Compound & Space group & Case & Theory & Remark & Result \\
\hline
GaN & - & As–vacancy complex (As_N–V_N), charge 0, spin 1/2, about Cs symmetry, nucleus: Ga with 3 N at 1.95 to 1.97 Å and 1 Ga at 2.61 Å, 3.21 Å from the atom with the most spin & DD-PBE0 on HSE06 geometries & the isotropic part lacks core polarization & isotropic hf interaction constant a of ⁶⁹Ga 460 MHz; b(⁶⁹Ga) (axial hf term, A∥ = a + 2b) 26.1 MHz \\
oxygen vacancy in amorphous InGaZnO4 (cooling rate 3 K/ps) & - & independent structural model 7 with 168 atoms & r2SCAN + transition-state theory & a learned potential made the glass; not checked against measurements; the highest saddle's energy is only estimated & trap-limited defect diffusivity at 100 °C as log10(D in cm²/s), EF at the CBM, trapping in charge state 0 -19.6; trap-limited defect diffusivity at 200 °C as log10(D in cm²/s), EF at the CBM, trapping in charge state 0 -16.1; trap-limited defect diffusivity at 300 °C as log10(D in cm²/s), EF at the CBM, trapping in charge state 0 -13.9; trap-limited defect diffusivity at 400 °C as log10(D in cm²/s), EF at the CBM, trapping in charge state 0 -12.3 \\
the gas-phase reaction WCl5(OSiMe3) → WCl5 + OSiMe3 & - & - & ωB97M-V//PBE0-D3(BJ) & not checked against measurements; unsure, as CCSD(T) disagrees; spin-orbit coupling is treated only roughly & enthalpy of bond dissociation at 298 K 316.1 kJ/mol; ΔG (298 K, 1 bar) 260 kJ/mol; ΔG (500 K, 1 bar) 220 kJ/mol; ΔG (700 K, 1 bar) 180 kJ/mol \\
amorphous In-Ga-Zn oxide (In:Ga:Zn = 2:1:1) & - & O atom (bonded to 4 In; 3.96 Å from the defect) at interstitial H (charge +1; as a hydroxyl; nearest metals Zn at 2.5 Å, In at 2.5 Å, In at 2.6 Å, Ga at 2.7 Å and In at 3.1 Å) & HSE06 on r2SCAN geometries & such values missed their lab check; a learned potential made the glass & nuclear quadrupole coupling constant C_Q of ¹⁷O -1.94 MHz \\
180° domain wall of (010) orientation in HfO2 in its polar orthorhombic Pca2_1 structure & - & with the tetragonal pattern reversed and the polar layers in register, which is locally Pbca, strained across the polar axis by -3% along a and 0% along b & r2SCAN+rVV10 & not checked against measurements & theoretical energy gap (of a single domain, on the supercell's k-mesh) 4.93 eV; theoretical energy gap (with the walls, on the supercell's k-mesh) 4.85 eV; upward shift of the valence band top from its single-domain position -0.02 eV; conduction band edge relative to a single domain's -0.10 eV \\
Au & Fm-3m & P on Au's site & r2SCAN & not checked against measurements & formation energy relative to the most stable P site 0.00 eV \\
layered hexagonal AlN alloyed with Ca and Si (8.33% and 8.33% of the cation sublattice, respectively), flat layers imposed & - & +2% biaxial strain relative to the wurtzite phase's (0001) plane, one Al40Ca4Si4N48 SQS cell & r2SCAN+rVV10 & - & unit-cell volume per cation site 19.37 Å^3; ratio of the c to the a lattice parameter 1.361; σin-plane, mean (+ tensile, − compressive) -20.4 GPa \\
cubic AlNi & Pm-3m, No. 221 & free-standing (110) slab, 1.82 nm thick,, 9-atomic-layer slab, ordered H adsorption on the top side at a coverage of 8.6 × 10¹⁴ atoms/cm², conduction along [1-10] at 300 K & RPBE on rescaled r2SCAN geometries & not checked against measurements & ballistic electrical conductance per unit transverse length 16.7 G₀/nm; area-normalized ballistic conductance 0.696 ×10¹⁵ S/m²; ballistic conductance per unit area relative to bulk 0.698; electrical conductivity normalized to the bulk value for the same constant relaxation time 0.562; ballistic conductance normalised by that of the bare film for the same transport direction 0.781 \\
interstitially incorporated Be in amorphous WN & - & largest interstitial voids as initial sites, relaxed, arithmetic mean over sites & RPBE on r2SCAN geometries & the same calculation in r2SCAN missed its lab check; a learned potential made the glass; the glass settled further at some sites; single hops understate the barrier to diffusion & minimum single-hop barrier 0.81 eV; solution energy at the easiest hop's saddle against bulk Be 0.24 eV \\
N_O in amorphous In-Ga-Zn-O (In:Ga:Zn = 4:1:1) & - & O site, original bond lengths Ga–O 1.98 Å, Zn–O 2.05 Å, In–O 2.11 and 2.21 Å, EF at the CBM, referenced to ½N2 and ½O2 & DD-PBE0 & a learned potential made the glass; not checked against measurements, and a related check on crystals missed; one site in one model; may include the glass's own relaxation & formation energy in charge state -1 3.68 eV \\
cubic CSi & F-43m, No. 216 & (110) antiphase boundary, laterally shifted from the ideal geometry, 3% out-of-plane compression, constant-stress work term included, 28 Å between periodic faults & HSE06 on r2SCAN geometries & not checked against measurements & theoretical Eg without the fault 1.952 eV \\
a-SiO2 slab with 4.1 surface OH per nm² & - & reaction O-H* + Ru(EtCp)(dmpd) → O-Ru(EtCp)* + Hdmpd (Ru(EtCp)(dmpd) = (2,4-dimethylpentadienyl)(ethylcyclopentadienyl)ruthenium) at a full inhibitor layer of butylphosphonic acid (bound by BuPO3H2 + OH* → PC4H10O3* + H2O; 3.4 per nm²), less one molecule per cell,, 10 Pa gas pressure, 1.45 nm² cell & transition-state theory on ωB97M-V//r2SCAN+rVV10 & not checked against measurements; an unconfirmed saddle; one patch of a glass that a learned potential made; the slab has a lower form; with estimated vibrations & decadic logarithm of the rate coefficient in s⁻¹ for reaction out of the adsorbed state at 250 °C -2.2 \\
amorphous mixed oxide of indium, gallium and zinc in the atomic proportions 3:1:2 & - & Zn atom (bonded to 4 O; 3.33 Å from the defect) at an O vacancy (charge +2; the missing O was bonded to 2 In and 1 Zn; nearest metals Zn at 2.0 Å, In at 2.3 Å, In at 2.6 Å, Ga at 3.2 Å and Zn at 3.3 Å) & r2SCAN & such values missed their lab check; a learned potential made the glass & QCC C_Q for Zn-67 25.0 MHz; η (EFG) 0.69 \\
TiN(111), with a full layer of O in the places of the next N, and H on one O in three & - & tetrakis(dimethylamido)molybdenum adsorbed, 0.93 nm² cell & RPBE//r2SCAN+rVV10 & not checked against measurements; a lower, reacted state exists & adsorption energy for molecular (undissociated) adsorption, negative if favorable 0.36 eV \\
elementary step cyclo[C(CH(CH2)2)CHCC(CH3)(O)CHCH]* -> cyclo[C(CH(CH2)2)CCHC(CH3)(O)CCH]* + H* on the Ru(10-15) surface & - & - & RPBE//rev-vdW-DF2 & - & Ea from the adsorbed reactant 0.79 eV \\
bare β-Si3N4(0001) & - & surface Si atom (bonded to 4 N; 1.6 Å below the surface's top heavy atom; one of 9 alike) & r2SCAN on r2SCAN+rVV10 geometries & the surface is metastable, as it has a lower form & ground-state Bader charge of Si 3.08 e; Bader charge on core-ionised Si, counting the hole's positive charge 3.04 e \\